Simulation summary

At the r2SCAN level, Ca₂Ag₃F₇ in #36 shows an energy above the convex hull of 74 meV per atom, an E_coh of 4.20 eV per atom and a mass per unit volume of 4.89 g/cm³. At the r2SCAN level, ScRh₂Sb in #139 shows a scandium 3d occupation number per atom of 1.9, a mean energy of the filled scandium 3d states measured from the Fermi level of -2.94 eV, a rhodium 4d occupation number per atom of 8.5, a mean energy of the filled rhodium 4d states measured from the Fermi level of -2.94 eV, an antimony 5s occupation number per atom of 1.5 and a mean energy of the filled antimony 5s states measured from the Fermi level of -11.09 eV.